Computed values

r2SCAN+rVV10 gives ikunolite (Bi4S3) (No. 166) a shear modulus of 16.2 GPa, a Young's modulus of 42.3 GPa, a Poisson ratio of 0.31, a density of 7.76 g/cm³, a hydrostatic bulk modulus of 30.8 GPa and a universal anisotropy index of 3.2. Measurements on it find a density of 7.97 g/cm³ (ikunolite, natural mineral, about 8% of S replaced by Se, X-ray cell).
DFT-r2SCAN gives Y2ScAg3 (P4/mmm) a shear modulus of 30.6 GPa, a Young's modulus of 81.1 GPa, a Poisson ratio of 0.33, a density of 6.73 g/cm³, a hydrostatic bulk modulus of 77.3 GPa and a universal anisotropy index of 0.22.
DFT-r2SCAN predicts that TiCr6P4 (No. 187) has a shear modulus of 99.2 GPa, a Young's modulus of 242 GPa, a Poisson ratio of 0.22, a density of 5.77 g/cm³, a hydrostatic bulk modulus of 141 GPa and a universal anisotropy index of 0.22.
DFT-r2SCAN gives Hf5Fe4Ir (P4/mmm) a shear modulus of 78.6 GPa, a Young's modulus of 204 GPa, a Poisson ratio of 0.30, a density of 13.7 g/cm³, a hydrostatic bulk modulus of 168 GPa and a universal anisotropy index of 0.16.
DFT-r2SCAN gives CrRuRh2 (No. 25) a shear modulus of 136 GPa, a Young's modulus of 346 GPa, a Poisson ratio of 0.27, a density of 11.1 g/cm³, a hydrostatic bulk modulus of 248 GPa and a universal anisotropy index of 0.17.
DFT-r2SCAN gives Sc2Ir6C (No. 225) a shear modulus of 152 GPa, a Young's modulus of 386 GPa, a Poisson ratio of 0.27, a density of 16.4 g/cm³, a hydrostatic bulk modulus of 280 GPa and a universal anisotropy index of 0.09.
DFT-r2SCAN predicts that Y3CBi (No. 65) has a shear modulus of 45.9 GPa, a Young's modulus of 113 GPa, a Poisson ratio of 0.23, a density of 6.66 g/cm³, a hydrostatic bulk modulus of 70.5 GPa and a universal anisotropy index of 0.36.
DFT-r2SCAN predicts that La(SeO3)F (No. 14) has a shear modulus of 26.1 GPa, a Young's modulus of 68.8 GPa, a Poisson ratio of 0.32, a density of 5.19 g/cm³, a hydrostatic bulk modulus of 62.2 GPa and a universal anisotropy index of 0.95.